NiPdSi2 in Pmn21, No. 31, -3.6% equibiaxial strain in (010), other strain components zero / PET-OMAD-S (machine-learned potential) / E(ε) − E(0): 42.82 meV per atom / avg. in-plane stress (+ = tension): -15.86 GPa
ScTaCd2As2 in F222 / LDA / density of electronic states g(E) within roughly 0.2 eV on either side of the Fermi level: 0.748 states/eV per atom
Mn2Y2S7 in Fd-3m, No. 227 / r2SCAN / maximum atom-resolved spin moment: 3.142 μB
GeSi3O8 in C2, No. 5, ε_biax = +2% in the (001) plane / PBE+D3(BJ) / calculated lowest direct band-gap energy E_dir: 4.573 eV